| crystal | symmetry | case | method | result |
|---|---|---|---|---|
| SrPbSn2O6 | R3 | -0.8% uniaxial strain along [0001] | PBEsol | lowest zone-center optical phonon frequency (negative if imaginary) 89.58 cm⁻¹; average high-frequency dielectric constant 4.804; n_avg (long-wavelength limit, mean over directions) 2.192; optical birefringence (extraordinary minus ordinary) -0.013 |
| Bi2S2Se | R-3m | - | rev-vdW-DF2 | lowest zone-center optical phonon frequency (negative if imaginary) 44.40 cm⁻¹ |